[MS-B86bl] CuIr2Mg8Mn (space group P422) (remark: not the ground state): DOS within ~0.4 eV of EF = 0.486 states/eV per atom, spin polarization near EF = -27.68 %, maximum site-projected spin moment = 3.959 μ_B